Simulation summary

We ran DFT (r2SCAN) on HfNiGe (Pnma) and found that its bulk modulus B is 172 GPa.

When monoclinic rubidium lanthanum tungstate (C2/m) is calculated with r²SCAN+rVV10, the conduction-band effective mass is 6.92 m_0.

When Ag2InGaO4 (C2/m) is calculated with DFT (r2SCAN), the ρ_calc is 7.23 g/cm^3, the formation energy ΔEcp relative to the most competing phases is 28 meV atom⁻¹ and the cohesive energy is 4.10 eV atom⁻¹.

When triclinic BaCa₇Nb₈O₂₄(O₂)₄ (P1) is calculated with G0W0 with spin-orbit coupling, the theoretical band gap is 5.21 eV.